When Si-site Ga at a perfect (undissociated) screw dislocation in SiC (silicon carbide) [F-43m] (Burgers vector 1/2⟨110⟩, line along ⟨110⟩, core structure: glide set, reconstructed with a double period, one defect per 12.3 Å of line) is calculated with dielectric-dependent r2SCAN hybrid on r2SCAN geometries (remark: the same calculation in r2SCAN missed its lab check in Si), the binding energy to the dislocation (positive if they attract, charge -1) is 0.58 eV. When Sn_In at the P core of the 30° Shockley partial dislocation in InP (indium phosphide) [F-43m] (Burgers vector 1/6⟨112⟩, line along ⟨110⟩, glide plane (111), core structure: glide set, with its core atoms paired along the line, one defect per 16.7 Å of line) is calculated with dielectric-dependent r2SCAN hybrid on r2SCAN geometries (remark: the same calculation in r2SCAN missed its lab check in Si; only the best place tried, as it's hardly bound or is repelled; includes the potential of a charged line, which depends on the cell), the binding energy to the dislocation (positive if they attract, charge +1) is 0.02 eV. When C_i at the mixed-type threading dislocation (b = a+c) in AlN (aluminum nitride) [P63mc] (Burgers vector 1/3⟨11-23⟩, line along [0001], glide plane (1-100), lowest core structure found, one defect per 10.0 Å of line) is calculated with HSE06 on r2SCAN geometries (remark: the same calculation in r2SCAN missed its lab check in Si; may not be converged with the cell's size), the binding energy to the dislocation (positive if they attract, Fermi level 1.35 eV above the valence band) is 5.58 eV and the binding energy to the dislocation (positive if they attract, Fermi level 4.15 eV above the valence band) is 6.00 eV. We ran r2SCAN on selenium on the silicon site at the undissociated 60° dislocation in Si (silicon) [Fd-3m] (Burgers vector 1/2⟨110⟩, line along ⟨110⟩, glide plane (111), core structure: glide set, with a 5/7 ring and its core atoms paired along the line, one defect per 15.4 Å of line) (remark: this method missed its lab check) and found that its binding energy to the dislocation (positive if they attract, charge 0) is 1.51 eV.